alpha-quartz silica, defect pair of Zr at the Si position and a Si vacancy, N↑ − N↓ equivalent to 0 μB at q = 0 and 1 μB at q = -1 / hybrid DFT (HSE06) (remark: a lower electronic state was found; one vibration describes it poorly; such values missed their lab check) / Huang Rhys factor (charge 0, from the geometry of charge -1): 67 / effective phonon energy (charge 0, along the 0/-1 configuration coordinate): 35 meV / Huang Rhys factor (charge -1, from the geometry of charge 0): 180 / effective phonon energy (charge -1, along the 0/-1 configuration coordinate): 26 meV